## Ca1 H2 [Fm3̄m, no. 225], at 1.5 gigapascals
DFT (PBE) results
remark: doubtful: so small a gap may close between the k-points
calculated band-gap energy: 0.05 eV

## β-Ge3N4 [P63/m]
DFT (PBEsol) results
mean atomic volume: 12.4 Å^3/atom

## Bi1 Se1 [P2₁/c, no. 14]
PBE+D3(BJ) results
ρ: 8.076 g/cm3
⟨d_NN⟩: 2.762 Å
unit cell dimension a: 5.855 Å
length of lattice vector b: 6.869 Å
lattice parameter c: 8.296 Å
β (conventional cell): 134.8 deg
observed: Bi1 Se1 (hexagonal, P-3m1): density = 8.4 g/cm³

## CuVTeSe [Pmm2]
PBE+U results
electronic DOS in a window of about ±0.2 eV centered on the Fermi energy: 0.135 states/eV per atom
degree of spin polarisation around E_F: 97.35 %
largest local spin magnetic moment μ_spin: 2.080 Bohr magnetons

## CdHgSSe [R3m], at 4 GPa
DFT (PBEsol) results
remark: without LO-TO splitting
top zone-centre optical mode: 274 cm^-1

## Se [Pmma, no. 51], (100) in-plane biaxial strain of -1.2%
DFT (PBEsol) results
electronic DOS in a window of about ±0.2 eV centered on the Fermi energy: 0.471 states/eV per atom
energy relative to the unstrained structure: 2.153 meV/atom
mean in-plane normal stress in the tension-positive convention: -1.019 GPa

## diamond cubic Si
HSEsol results
calculated minimum direct band gap: 3.305 eV
observed: smallest direct gap = 3.4 eV (300 K)

## Bi2 Ge2 Te5 [Cm, no. 8], (100) in-plane biaxial strain of +2%
PET-OMat-S (machine-learned potential) results
energy relative to the unstrained structure: 5.790 meV/atom
mean in-plane normal stress in the tension-positive convention: 1.284 GPa